{"compound": "CuHg2GaS4", "space_group": "I-4", "method": "r²SCAN", "r2SCAN high-frequency relative permittivity": 10.41}
{"compound": "alpha-CaAlF5", "space_group": "C2/c", "method": "r2SCAN+rVV10", "elastic shear modulus [GPa]": 40, "Young's modulus [GPa]": 104}
{"compound": "Sn2SeS", "space_group": "P21/c", "system": "temperature: 600, bands: hse06, carriers: holes, doping: 19", "method": "AMSET without the carriers' screening of phonons (r2SCAN's bands fitted to HSE06's, with spin-orbit coupling)", "polar optical phonon (POP) fraction of intrinsic hole scattering at 600 K [%]": 88, "polar optical phonon scattering rate of holes in the pure crystal at 600 K [per ps]": 110.1, "thermoelectric power from AMSET for 10¹⁹ holes/cm³ at 600 K [μV/K]": 390}
{"compound": "CuHg2BSe4", "space_group": "I-4", "method": "HSE06", "calculated lowest direct bandgap [eV]": 0.76, "calculated density [g/cm³]": 7.30, "E_hull (compound itself excluded from the hull) [meV atom⁻¹]": 25}
{"compound": "MgFe2Mo2O8Cl2", "space_group": "C2/m, No. 12", "method": "time-dependent r2SCAN", "TDDFT principal electron energy-loss peak position [eV]": 20.4}
{"compound": "rock-salt scandium antimonide", "space_group": "Fm-3m, No. 225", "method": "G₀W₀@HSE06 with spin-orbit coupling", "signed inversion gap at the G0W0 level (negative when bands are inverted) [eV]": -0.06, "G0W0 class margin [eV]": 0.01}
{"compound": "Rb2Na2TiO4", "space_group": "I-42m", "method": "r²SCAN", "calculated density [g/cm³]": 2.88, "E_hull (compound itself excluded from the hull) [meV atom⁻¹]": 47, "cohesive energy per atom [eV per atom]": 4.42}
{"compound": "BaCuO2(O2)", "space_group": "P-1", "system": "(001) surface", "method": "r2SCAN+U", "E_surf [J m-2]": 0.33}